Computed values

r2SCAN+U gives RaCoO2Cl (Cmcm) an electron effective mass of 2.00 electron masses.

r2SCAN+U gives chromium(III) vanadate (Pmn21) an electron effective mass of 3.50 electron masses.

r2SCAN+U predicts that FeInGaF6 (C2) has an electron effective mass of 0.52 electron masses.

r2SCAN+rVV10 gives Rb2MgAt4 (I4/mmm) an electron effective mass of 0.31 electron masses.